crystal, space group, system, method, remark, result
monoclinic ZrO2, -, "(Mg_Zr + Ta_Zr) complex, charge 0, spin 1/2, about C1 symmetry, nucleus: O with 3 Zr at 2.06 to 2.22 Å, 2.64 Å from the atom with the most spin", r2SCAN on HSE06 geometries, this charge is never the stable one; in a test radical the isotropic part was over 25% off the all-electron value, isotropic ¹⁷O hyperfine coupling a -18.3 MHz; axial ¹⁷O hyperfine coupling b (A∥ = a + 2b) -13.5 MHz
corundum (Al2O3), -, "(C_Al + v_Al) complex, charge +2, spin 2, about C1 symmetry, nucleus: O with 4 Al at 1.87 to 1.99 Å, 9.97 Å from the atom with the most spin", HSE06, the ground state is unsure, isotropic ¹⁷O hyperfine coupling a -6.67 MHz; axial ¹⁷O hyperfine coupling b (A∥ = a + 2b) -5.86 MHz; quadrupole coupling eQVzz/h of ¹⁷O 3.22 MHz; field-gradient asymmetry η 0.62; net spin on the atom (in its Voronoi cell) 0.133 electrons; net s spin on the atom (in its PAW sphere) 0.004 electrons
monoclinic HfO2, "P21/c, No. 14", "(N_O + Sc_Hf) complex, charge +1, spin 1/2, on the O site with 3 Hf at a mean 2.08 Å, about C1 symmetry, nucleus: O with 1 N at 1.39 Å, 2 Hf at 2.25 to 2.26 Å and 1 Sc at 2.26 Å, 1.39 Å from the atom with the most spin", r2SCAN on HSE06 geometries, in a test radical the isotropic part was over 25% off the all-electron value, isotropic ¹⁷O hyperfine coupling a -23.1 MHz; axial ¹⁷O hyperfine coupling b (A∥ = a + 2b) -20.4 MHz